First-principles data

r2SCAN meta-GGA predicts that N on O's site in amorphous In-Ga-Zn oxide (In:Ga:Zn = 2:2:1) (charge 0, with N bonded to Ga at 1.86 Å, Ga at 1.89 Å, In at 2.16 Å) (remark: a learned potential made the glass) has a Bader effective charge of that N of -1.19 e.

r2SCAN+rVV10 predicts that a free-standing (011) film of 8 cation layers cut from polar orthorhombic (Pca21) Hf0.5Zr0.5O2 (polar axis c, Hf and Zr in alternate planes, with 1 × (O replaced by NH) on each face per 37 Å² cell, faces named by its polarization as cut) (remark: not checked against measurements; the film left that phase as it relaxed, and what it became depends on the search) has an interplanar spacing of cation planes 1 and 2, indexed from the surface the polarization points toward of 1.169 Å, an interplanar spacing of cation planes 2 and 3, indexed from the surface the polarization points toward of 2.481 Å, an interplanar spacing of cation planes 3 and 4, indexed from the surface the polarization points toward of 1.282 Å, an interplanar spacing of cation planes 4 and 5, indexed from the surface the polarization points toward of 2.398 Å, an interplanar spacing of cation planes 5 and 6, indexed from the surface the polarization points toward of 1.283 Å and an interplanar spacing of cation planes 6 and 7, indexed from the surface the polarization points toward of 2.477 Å.